DFT results

## CaYS$_2$ (P4/mmm, No. 123)
LAK results
average volume per atom: 22 Å3/atom

## ScTiCu$_4$SiAl (P4/mmm, No. 123)
DFT (PBEsol) results
average volume per atom: 13 Å3/atom

## Ag5Pd (R32)
DFT (r2SCAN) results
average volume per atom: 17 Å3/atom

## Hf3C2N (P-3m1)
vdW-DF-C09 results
average volume per atom: 12 Å3/atom

## NaCd$_2$InSe$_3$S (Cm, No. 8)
hybrid DFT (HSE06) results
average volume per atom: 29 Å3/atom

## CsPt$_2$Se$_3$ (R$\bar{3}$m, No. 166)
DFT (r2SCAN) results
average volume per atom: 29 Å3/atom

## Be$_2$Cd$_3$STe$_4$ (Imm2, No. 44)
DFT (PBEsol) results
average volume per atom: 27 Å3/atom

## Y$_2$H$_2$SeS$_3$ (Pm, No. 6), uniaxial strain ∥ [010]: +1.5%
r2SCAN+D3(BJ) results
average volume per atom: 22 Å3/atom